Calculated properties

With r2SCAN, we obtain for Hf3ZrRh2 (P4/mmm) a heat of formation of -0.61 eV per atom.
With PBEsol, we obtain for Cs2Ag2CrTe4 (#12) a heat of formation of -0.44 eV per atom.
Calculations on Ta4WMn5 (#123) with r2SCAN yield a heat of formation of -0.06 eV per atom.
Calculations on Zr2PdPtGe2 (#26) with WC (remark: doubtful: it includes the strain energy of another functional's geometry) yield a heat of formation of -1.00 eV per atom.